compound, space group, case, method, result, measured
Y6In3O2, I4/mmm, (001) surface, r2SCAN+rVV10, work function 3.2 eV, -
B20 OsSi, -, -, QSGW, lowest direct quasiparticle bandgap at the QSGW level 0.83 eV, "band gap 0.34 eV (cubic FeSi type, 300 K)"
trigonal FeGeSbO₆, P3̄1c, -, hybrid DFT (HSE06), computed direct gap Eg^dir 3.55 eV; mass per unit volume 6.13 g/cm3; decomposition energy (negative if stable) 74 meV/atom, -
tetragonal Sc₂CoGa₈, P4/mmm, (113)-oriented surface, RPBE, "RPBE E_ads(N₂, molecular) -0.53 eV", -
C14 Ti₂Ni₃Si, -, -, DFT (r2SCAN), computed band gap 0.0 eV, -
sulvanite-type Cu₃TaSe₄, -, -, DD-r2SCANH with spin-orbit coupling, Eg^dir − Eg (DD-r2SCANH) 0.54 eV, -
monoclinic Co₈Ni₃, C2/m, -, DFT (r2SCAN), bulk modulus B0 219 GPa, -
triclinic NiAg₄₀Au₁₅, P1, -, DFT (r2SCAN), computed band gap 0.0 eV, -
CaPt3P, P4/nmm, (201) surface, DFT (r2SCAN), work function 4.5 eV, -
monoclinic Co₂Ni₅, C2/c, (010)-oriented surface, r2SCAN+rVV10, surface formation energy 2.7 J m-2, -
orthorhombic BaIrIn₂, Cmcm, "face: (0 1 0), rich: In", DFT (r2SCAN), (010) surface energy for the lowest-energy termination under the most In-rich conditions 0.51 J m-2, -
monoclinic Ca₆Cu₂Sn₇, C2/m, -, DFT (r2SCAN), net spin moment 0.0 μ_B/atom, -